We ran r2SCAN+rVV10 on the chalcopyrite ZnSiSb2 (001) surface (outermost layer half a plane of Sb, subsurface ZnSi, from the bulk band edges) and found that its electron affinity (EA) is 4.0 eV.
When Ga on Hf's site next to W on Hf's site in HfZrO4 [Pc] (an ordered alloy) is calculated with PBE0 (remark: some electrons of Ga_Hf–W_Hf(-7) may be the host's own; Ga_Hf–W_Hf(-7) may not be converged; the host may rearrange around Ga_Hf–W_Hf(-7); some electrons of Ga_Hf(-3) may be the host's own; the host may rearrange around Ga_Hf(-3); some electrons of W_Hf(-4) may be the host's own; a level of Ga_Hf–W_Hf may be missing), the pair binding energy (> 0 is attractive) for (Ga_Hf–W_Hf)[7-] formed from Ga_Hf[3-] + W_Hf[4-] is -0.49 eV.
When the (010) surface of CaCoSi2O6 [C2/c] (ending in half a plane of O over Ca) is calculated with r2SCAN+U, the outward shift δz of outer O atoms with respect to mid-slab is -0.02 Å.
When the tetragonal BaAg2BiP (001) surface [No. 129] (outermost layer half a plane of Bi, subsurface Ag) is calculated with r2SCAN+rVV10, the average surface stress (f_xx + f_yy)/2 (positive in tension) is 1.2 N/m.
We ran r2SCAN with HSE06 band edges on substitutional C on the O site (CO) in tetragonal yttrium molybdate (Y2Mo3O12) [No. 113] (4e site (0.37, 0.87, 0.69)) (remark: further charges may be stable) and found that its (2+/3+) defect level above the top of the valence band is 2.09 eV, its (2+/3+) defect level below the bottom of the conduction band is 2.93 eV, its (+/2+) defect level above the top of the valence band is 2.74 eV, its (+/2+) defect level below the bottom of the conduction band is 2.28 eV, its (-/+) defect level above the top of the valence band is 3.36 eV and its (-/+) defect level below the bottom of the conduction band is 1.66 eV.
When a Mg vacancy (VMg) in orthorhombic CaMgB14 [No. 74] is calculated with r2SCAN with HSE06 band edges, the zero-phonon transition energy for electron capture by the q = 0 defect is 0.96 eV, the lattice relaxation energy for electron capture by the 0 charge state is 0.38 eV, the average phonon energy for electron capture in charge state 0 is 66 meV, the lower bound on the HR factor for electron capture at charge 0 is 5.8, the classical nonradiative multiphonon (NMP) barrier for electron capture in charge state 0 is 0.22 eV and the free-to-bound emission peak (radiative electron capture, initial q = 0) is 0.58 eV.
When the Mo interstitial (Mo_i) in anatase titania is calculated with HSE06, the (2+/3+) defect level above the top of the valence band is 3.27 eV and the (2+/3+) defect level below the bottom of the conduction band is 0.40 eV.
When the tetragonal LaScSi (101) surface [No. 139] (outermost layer La, subsurface Si) is calculated with r2SCAN, the work function φ is 2.5 eV.
When substitutional N on the S site (NS) in tetragonal germanium(IV) sulfide (GeS2) [No. 122] (at the chemical potential limit most favorable to the defect) is calculated with r2SCAN with HSE06 band edges, the formation energy with the Fermi level at midgap is 2.43 eV.
When a neutral Bi vacancy (VBi) in monoclinic BiGa2Al(BO3)4 [No. 5] (μ_Bi at the Bi-rich limit) is calculated with r2SCAN, the energy of formation with atoms fixed at their unrelaxed positions is 8.60 eV and the variation of the total magnetic moment is 3 μB.
We ran r2SCAN on the (011) facet of gunningite (ZnSO4·H2O) (outermost layer O, subsurface 2 O, from the bulk band edges) and found that its ionisation energy is 8.1 eV.
When Cl on O's site in Ba2Si3O8 [P21] (site 2a at 0.5 0.36 0.71, in the growth that favours it most) is calculated with r2SCAN with HSE06 band edges, the defect formation energy at the valence band maximum (q = +1) is 0.17 eV, the defect formation energy at the valence band maximum (q = 0) is 4.65 eV and the defect formation energy at the valence band maximum (q = -1) is 7.32 eV.